Computed values

Calculations on C7H4Br2Se (P21/m, no. 11) with DFT-LDA (remark: doubtful) yield an electron effective mass of 1.35 m₀. With rev-vdW-DF2, we obtain for PdGa2F8 (C2/m) (remark: doubtful) an electron effective mass of 4.65 m₀. Calculations on GeC (P3m1) (at 4 GPa) with HSE06 hybrid DFT yield an electron effective mass of 0.45 m₀. With SCAN, we obtain for In2AlPAs2 (P3m1, no. 156) (at 6 GPa) (remark: doubtful) an electron effective mass of 0.09 m₀.